{"formula": "chalcopyrite CuInSe2", "sg": "I-42d", "case": "-3% uniaxial strain along [001], other dimensions held", "xc": "PBE", "energy relative to the unstrained cell [meV/atom]": 5.211, "uniaxial stress, positive in tension [GPa]": -2.228}
{"formula": "GaInO3", "sg": "R3c", "xc": "PBEsol", "hole mass (harmonic mean over directions) [m_e]": 1.506}
{"formula": "Ba2O9PbSn3", "sg": "P4/mmm", "case": "ε_[100] = +2%, uniaxial", "xc": "r²SCAN", "volume [Å³ per atom]": 14.1}
{"formula": "AlIn2N3", "sg": "P-3m1", "case": "at a pressure of 4 GPa", "xc": "MACE-MPA-0 (machine-learned potential)", "volume [Å³ per atom]": 11.2}